Formula & Space group & Case & Functional & Result \\
\hline
Mn6SnBi & P-6m2 & - & DFT (PBE) & a-axis lattice constant 5.537 Å; c-axis length 4.333 Å; mass density 9.488 g/cm³; mean nearest-neighbour distance 2.527 Å; minimum first-shell distance around Sn 2.777 Å; longest Sn–X distance (X = first-shell neighbor) 2.792 Å \\
YSc2InN4 & C2/m & - & DFT (PBEsol) & a-axis lattice constant 10.85 Å; b lattice parameter 3.277 Å; c-axis length 5.621 Å; mass density 5.891 g/cm³; mean nearest-neighbour distance 2.272 Å; angle β between the conventional lattice vectors a and c 99.49 ° \\
hexagonal HfZrN$_{2}$ & P-6m2 & uniaxial strain ε = +2.4% along [0001] & DFT (PBE) & a-axis lattice constant 3.158 Å; c-axis length 5.602 Å; mass density 10.22 g/cm³; mean nearest-neighbour distance 2.291 Å; minimum first-shell distance around N 2.283 Å; longest N–X distance (X = first-shell neighbor) 2.315 Å \\
monoclinic Ta$_{4}$NbWCN$_{5}$ & Pm & uniaxial strain ε = +1.5% along [010] & DFT (PBE) & a-axis lattice constant 5.195 Å; b lattice parameter 2.957 Å; c-axis length 9.097 Å; mass density 12.86 g/cm³; mean nearest-neighbour distance 2.079 Å; minimum first-shell distance around W 2.011 Å \\